## amorphous SiO₂ (4.1 OH/nm²), etch step (*O)3Si(OH) + HF(g) + H2O(g) → (*O)2SiF(OH) + *OH + H2O(g) (HF breaking the Si-O back bond, with H2O as the proton's relay), at a site where one Si atom starts bonded to O at 1.60, O at 1.63, O at 1.64, O at 1.64 Å, 1.45 nm² cell
rev-vdW-DF2//r2SCAN+rVV10 results
remark: not checked against measurements; one patch of a glass that a learned potential made; one site of one small amorphous model; the surface is metastable, as it has a lower form
combined adsorption energy of the two reactant molecules before reaction (negative = exothermic): -1.34 eV
energy change of reaction, separated reactants to products after desorption: 0.13 eV
reaction energy from the separated reactants to the separated products, at the best site found: -1.55 eV
ΔE_rxn (separated reactants → adsorbed products, before desorption): -0.57 eV